Calculated properties

N/Ru(0001), 10.5 N/nm² adlayer (6 per cell), weakest-bound atom in its most stable position, in the presence of the other adatoms by rev-vdW-DF2 (remark: metastable, as a structure with two adatoms bonded lies lower) → vibrational frequency of N in the fixed host (lowest of three modes) 518 cm⁻¹, vibrational frequency of N in the fixed host (middle of three modes) 521 cm⁻¹, vibrational frequency of N in the fixed host (highest of three modes) 572 cm⁻¹
interstitial N in the Mo(110) subsurface, 1.8 N/nm², most stable site at a depth of 2.15–4.3 Å by rev-vdW-DF2 → vibrational frequency of N in the fixed host (lowest of three modes) 404 cm⁻¹, vibrational frequency of N in the fixed host (middle of three modes) 418 cm⁻¹, vibrational frequency of N in the fixed host (highest of three modes) 794 cm⁻¹
transition-state structure for N diffusing into the Rh(111) slab, the most weakly bound atom of an adsorbed layer of 5.3 N atoms/nm² (3 per cell), with the others left on the surface, between its most stable site up to 2.15 Å deep and that 2.15 to 4.3 Å deep by rev-vdW-DF2 → vibrational frequency of N in the fixed host (lower of two modes across the path) 731 cm⁻¹, vibrational frequency of N in the fixed host (higher of two modes across the path) 766 cm⁻¹
atomic N on the Ir(111) surface, the most weakly bound atom of an adsorbed layer of 10.3 N atoms/nm² (6 per cell), with the others left on the surface, most stable site by rev-vdW-DF2 (remark: metastable, as a structure with two adatoms bonded lies lower) → vibrational frequency of N in the fixed host (lowest of three modes) 456 cm⁻¹, vibrational frequency of N in the fixed host (middle of three modes) 504 cm⁻¹, vibrational frequency of N in the fixed host (highest of three modes) 583 cm⁻¹
transition-state structure for N diffusing into the Cu(100) slab, N at 1.7 at./nm², between its strongest binding sites 0 to 2.15 Å and 2.15 to 4.3 Å under the surface by rev-vdW-DF2 → vibrational frequency of N in the fixed host (lower of two modes across the path) 365 cm⁻¹, vibrational frequency of N in the fixed host (higher of two modes across the path) 657 cm⁻¹
an extra N atom in amorphous Ta4N5, in one cell, at the highest saddle of the easiest endless path, with nearby atoms N 1.39, Ta 2.03, Ta 2.07, Ta 2.41 Å away by DFT-r2SCAN (remark: a learned potential made the glass; no mode is imaginary here, as the unstable one also moves the host) → vibrational frequency of N in the fixed host (lowest of three modes) 286 cm⁻¹, vibrational frequency of N in the fixed host (middle of three modes) 482 cm⁻¹, vibrational frequency of N in the fixed host (highest of three modes) 893 cm⁻¹